PET-OMat-S (machine-learned potential) predicts that Ti12Al6C5N (space group P-31m) has an atomic volume of 13.9 Å3/atom.
r2SCAN+rVV10 predicts that the neutral vanadium vacancy in orthorhombic Ba2VN3 (space group Cmcm, orthorhombic) (calculated in a cell of 36 atoms) has a total spin magnetic moment of the cell of 5 μ_B and a maximum site-projected spin moment of 0.974 μ_B.
rVV10 gives a (10-10) thin film of Y3Pt2AuZn3 (≈13-Å-thick layer) a work function Φ of 3.69 eV.
CAM-B3LYP gives Li6AsPS2Se6 (space group Cm) a theoretical band-gap energy of 5.47 eV.
r2SCAN+D3(BJ) gives a vanadium substitutional on Nb in hexagonal Ta2NbMoSe8 (space group P-6m2, hexagonal) (1/4 substitution) a lattice parameter a of 3.410 Å, a lattice parameter c of 25.91 Å, an average nearest-neighbor distance at the 6-coordinate dopant site of 2.538 Å and a volume change per atom of -0.181 %.
HSE06+D3(BJ) predicts that InSiTe3 (space group P-31m) has a theoretical widest gap in the density of states around EF of 0.772 eV and a theoretical gap between the highest occupied and lowest unoccupied levels of 0.772 eV.
DFT-PBEsol gives a neutral V-on-Ru antisite (14-fold site) in V2MoRu3 (space group P4/mmm) (24-atom cell) a density of electronic states g(E) within roughly 0.4 eV on either side of the Fermi level of 0.868 states/eV per atom.
DFT (r2SCAN) predicts that tetragonal LaAgSb2 (100) (space group P4/nmm, tetragonal) (8.8 Å slab) (remark: doubtful) has a density of electronic states g(E) within roughly 0.2 eV on either side of the Fermi level of 0.179 states/eV per atom.
r2SCAN+rVV10 predicts that monoclinic Sn3ZnO4 (space group Pm, monoclinic) has a ΔHf of -1.33 eV atom⁻¹.
hybrid DFT (HSE06) gives trigonal EuAl2Ge2 (11-20) (space group P-3m1, trigonal) (4.2 Å slab) (remark: doubtful) an E_vac − E_CBM of 3.59 eV.
DFT (LDA) gives orthorhombic TlSbO4 (100) (space group Cmmm, orthorhombic) (13.7 Å slab) a work function Φ of 7.52 eV.
rev-vdW-DF2 gives LaMnSi (space group P4/nmm) a net magnetic moment μ of 0.60 μ_B/atom. As measured, it has a saturation moment per atom of 0.08 μB (PbFCl type).
DFT (r2SCAN) gives triclinic BaSr3Cu4O6 (space group P1, triclinic) a theoretical band-gap energy of 2.13 eV.
GFN1-xTB (tight binding) predicts that rhombohedral Ga7AlP4As4 (space group R3m, rhombohedral) has a Hill-averaged shear modulus GH of 34.26 GPa, a modulus of elasticity (Hill average) of 87.05 GPa, an elastic constant C11 of 114.9 GPa, an elastic constant C12 of 41.08 GPa, an elastic constant C13 of 33.71 GPa and an elastic constant C33 of 121.7 GPa.
HSE12s gives a neutral Sn-on-Al antisite in monoclinic Hf5AlSn2 (space group C2/c, monoclinic) (calculated in a cell of 32 atoms) a density of electronic states g(E) within roughly 0.4 eV on either side of the Fermi level of 0.619 states/eV per atom.
DFT (LDA) predicts that orthorhombic SrAuIn (010) (space group Pnma, orthorhombic) (9.5 Å slab) has a density of electronic states g(E) within roughly 0.2 eV on either side of the Fermi level of 0.477 states/eV per atom.